Calculated properties

1. Ti2NbCo3 (C2/c): PBEsol unit-cell parameter a 7.661 Å, b lattice parameter 11.71 Å, c-axis length 4.052 Å
2. SrTaNO2 (I4cm): r²SCAN unit-cell parameter a 5.583 Å, c-axis length 8.450 Å
3. W3GaAl3Ge2 (C2), Zn(Al) defect (next to 3 Ga, 2 Ge and 5 W), 1 of 9 replaced: r²SCAN unit-cell parameter a 4.835 Å, b lattice parameter 8.362 Å, c-axis length 6.662 Å, mean distance between the dopant and its 10 nearest neighbours 2.729 Å, relative change in volume per atom 0.015 %
4. BaRu2O8 (P-1): r²SCAN unit-cell parameter a 5.320 Å, b lattice parameter 6.019 Å, c-axis length 6.742 Å